Simulation summary

Ta2Nb, (10-10) film, about 12 Å thick ({211} on the underlying cubic axes), with Cr for the outermost Ta by r2SCAN → D(E) averaged from about 0.2 eV below to about 0.2 eV above E_F 1.073 states/eV per atom, spin polarisation of the electronic states near the Fermi level 19.73 %, largest atomic spin magnetic moment 3.393 μ_B
Ba3Au (space group R-3m), (11-20) facet, slab thickness = 11.5 Å by r²SCAN+D4+SOC → D(E) averaged from about 0.2 eV below to about 0.2 eV above E_F 1.238 states/eV per atom
Hf6CuZn5 (space group Immm), (0 0 1) facet, slab thickness = 20.7 Å by r2SCAN → D(E) averaged from about 0.2 eV below to about 0.2 eV above E_F 0.681 states/eV per atom
CaMgZn2Al (space group I-4m2), (100) surface, 12.6 Å film by LDA → D(E) averaged from about 0.2 eV below to about 0.2 eV above E_F 0.601 states/eV per atom
RbO2F2 (space group C2/m), (1 0 0) facet, slab thickness = 10.0 Å by MS-B86bl → D(E) averaged from about 0.2 eV below to about 0.2 eV above E_F 0.566 states/eV per atom
CoPt2Al4 (space group R-3m) by HSEsol+SOC (remark: doubtful: the average over energy may be far from the value at the Fermi level itself, and can even change the other way) → D(E) averaged from about 0.2 eV below to about 0.2 eV above E_F 0.128 states/eV per atom
Y5RhAu4 (space group P4/mmm) by r2SCAN → D(E) averaged from about 0.2 eV below to about 0.2 eV above E_F 0.574 states/eV per atom
Y2PdSe (space group R-3m) by WC → D(E) averaged from about 0.2 eV below to about 0.2 eV above E_F 0.696 states/eV per atom, mean magnitude of the group velocity on the Fermi surface 3.465 10⁵ m/s